## pre-reaction complex of the gas-phase protolysis RhCl3 + N2H4 → Rh(NH2NH)Cl2 + HCl, S = 0
ωB97X-D3(BJ) results
scissile Rh–Cl bond distance: 2.32 Å
bond order (Mayer) of the Rh–Cl bond broken on going from reactants to products: 0.74
scissile H–N bond distance: 1.02 Å
bond order (Mayer) of the H–N bond broken on going from reactants to products: 0.90
Rh–N separation for the bond created by the reaction: 1.93 Å
Mayer bond order of the Rh–N bond formed in the reaction: 1.27

## gas-phase ligand-exchange TS for RhCl(PF3)2 + Zn(C2H5)2 → Rh(C2H5)(PF3)2 + Zn(C2H5)Cl, on the singlet surface
ωB97X-D3(BJ) results
Rh···Cl separation in the bond undergoing cleavage: 2.35 Å
breaking-bond Rh-Cl MBO: 0.66
Zn···C separation in the bond undergoing cleavage: 1.98 Å
breaking-bond Zn-C MBO: 0.94
r_Rh–C (forming bond): 3.39 Å
MBO(Rh···C) for the bond being formed: 0.00